First-principles data

r2SCAN+D4 predicts that Zr3Te4 in P-3m1, trigonal has a net magnetic moment μ of 0.00 μB/atom.

r2SCAN, from the Fermi surface gives SnTaS2 in P63/mmc, hexagonal a mean plasma frequency of 4.36 eV.

linear response in PBEsol gives Sr2Cu2Ga in R-3m, rhombohedral a λ_e-ph of 0.33.

r2SCAN predicts that NaPd3Sn2 in P6mm, hexagonal has a ρ of 7.86 g/cc, a decomposition energy (negative if stable) of -1 meV/atom, an E_coh per atom of 3.80 eV/atom and an electronic density of states at the Fermi level N(E_F) of 0.51 per eV per atom. In experiments on NaPd3Sn2 (CeCo3B2 type, P6/mmm), the density is 7.8 g/cm³ (directly measured, not X-ray density).